Computed values

We ran rMS-RPBEl on TiKO₃ (No. 12) and found that its mean electron effective mass is 1.36 m_e.

We ran MVS on In2NbVO8 (C2/m) (2 + 2 superlattice) and found that its mean electron effective mass is 3.88 m_e.

We ran SCAN+rVV10 on chalcopyrite MgSiP₂ and found that its mean electron effective mass is 0.34 m_e.

We ran r2SCAN meta-GGA on HfO₂ (No. 31) (remark: doubtful) and found that its mean electron effective mass is 1.12 m_e.

We ran DFT-LDA on Y₂H₂ClI₃ (No. 156) and found that its mean electron effective mass is 0.83 m_e.

We ran r2SCAN meta-GGA on HfZrO4 (Pm) (1 + 1 superlattice) (remark: doubtful) and found that its mean electron effective mass is 1.19 m_e.

When ZrGeO4 (Cmmm) is calculated with mBJ, the mean electron effective mass is 0.51 m_e.

We ran DFT (PBEsol) on Ga₂InAlAs₄ (No. 7) (2:2 superlattice) (remark: doubtful: the gap is so narrow that the bands may be inverted) and found that its mean electron effective mass is 0.03 m_e.